First-principles data

* La2HgTiO6 (P21/c): hybrid DFT (HSE06) theoretical bandgap 3.5 eV
* TlCu$_6$Cd$_6$Al$_5$S$_{18}$ (Cm, no. 8): r²SCANh theoretical bandgap 1.2 eV
* LaMgPdGe2 (I-4m2): DFT (r2SCAN) theoretical bandgap 0.0 eV
* Sr7W5O22 (P-1): hybrid DFT (HSE06) theoretical bandgap 4.1 eV
* MgSn4Se5 (R-3m): hybrid DFT (HSE06) theoretical bandgap 0.0 eV
* MgZrO3 (R3c): hybrid DFT (HSE06) theoretical bandgap 6.5 eV
* Er$_2$MnN$_3$ (Immm, no. 71): hybrid DFT (HSE06) (remark: 4f levels left out) theoretical bandgap 1.1 eV
* Ba$_2$Ti$_3$O$_8$ (C2/m, no. 12): hybrid DFT (HSE06) theoretical bandgap 4.3 eV
* ordered Na$_{0.5}$Li$_{0.5}$CdAlF$_6$ (P312, no. 149): r²SCAN+rVV10 theoretical bandgap 5.9 eV
* Zn$_4$PSeSBr (I$\bar{4}$, no. 82): hybrid DFT (HSE06) theoretical bandgap 2.6 eV
* HgZn$_2$O$_3$ (Fdd2, no. 43): hybrid DFT (HSE06) theoretical bandgap 0.9 eV
* Hf12O23 (P1): DD-r²SCANH with spin-orbit coupling theoretical bandgap 3.4 eV
* DyPaO$_4$ (Fd$\bar{3}$m, no. 227): hybrid DFT (HSE06) (remark: 4f levels left out) theoretical bandgap 4.4 eV
* Ba$_5$YO$_6$ (C2/m, no. 12): r²SCAN+rVV10 theoretical bandgap 0.0 eV
* Ga$_{32}$As$_8$P$_{23}$N (P$\bar{4}$2m, no. 111): r²SCANh theoretical bandgap 1.6 eV
* Ca23ZrW7PoO48 (P-1): r²SCANh theoretical bandgap 2.1 eV
* Ti$_4$Ni$_2$C$_3$ (P$\bar{3}$m1, no. 164): DFT (r2SCAN) theoretical bandgap 0.0 eV
* NaHf$_8$BeTe$_4$ (I$\bar{4}$, no. 82): r²SCAN+rVV10 theoretical bandgap 0.0 eV
* inverse spinel Mg$_2$TiO$_4$ (Imma, no. 74): DD-r²SCANH theoretical bandgap 5.5 eV
* ZnGa$_2$SnAs$_2$P$_2$ (C2, no. 5): DD-RSH-CAM with spin-orbit coupling theoretical bandgap 1.4 eV
* Ru$_2$HfGe (Fm$\bar{3}$m, no. 225): hybrid DFT (HSE06) theoretical bandgap 0.5 eV
* KMnS$_2$ (P$\bar{1}$, no. 2): hybrid DFT (HSE06) theoretical bandgap 1.9 eV
* Au$_3$TaSe$_4$ (P$\bar{4}$3m, no. 215): HSE06 with spin-orbit coupling theoretical bandgap 1.3 eV
* Sn$_2$GeO$_6$ (P321, no. 150): hybrid DFT (HSE06) theoretical bandgap 3.4 eV
* NaBa$_3$SiS$_3$ (I$\bar{4}$3m, no. 217): hybrid DFT (HSE06) theoretical bandgap 1.7 eV
* MgVSi2O6 (C2/c): r²SCAN+U theoretical bandgap 2.5 eV
* Mo3RbO9 (C2, #5): hybrid DFT (HSE06) theoretical bandgap 2.5 eV
* Li$_3$Nb$_2$VO$_6$ (Cmcm, no. 63): G0W0 with spin-orbit coupling theoretical bandgap 1.9 eV
* Na3Sr2NbO6 (Fddd): DFT (r2SCAN) theoretical bandgap 4.1 eV
* Mg$_2$PaN$_3$ (C2/m, no. 12): hybrid DFT (HSE06) theoretical bandgap 3.2 eV
* Ni$_7$Te$_4$ (Immm, no. 71): DFT (r2SCAN) theoretical bandgap 0.0 eV
* Y$_2$Zn$_2$S$_5$ (C2/c, no. 15): DFT (r2SCAN) theoretical bandgap 2.9 eV